## amorphous SiO2 with 4.1 OH per nm², band of the rock of CH3 bonded to C (mixed with the rock of CH3 bonded to N; C-C stretch of CH3 bonded to C; the highest in wavenumber of 3 such; 3 modes per cell) at the reacting site before the step O-H* + O-Hf(NEtMe)3* → (O)2Hf(NEtMe)2* + HNEtMe (earlier: Hf(NEtMe)4 binds at O-H and loses NEtMe as HNEtMe), 1.5 nm² cell
DFT (PBEsol) results
remark: not checked against measurements; one small patch, and a learned potential made the glass; rough, from few k-points
infrared intensity (per cell, summed over both in-plane directions): 11 km/mol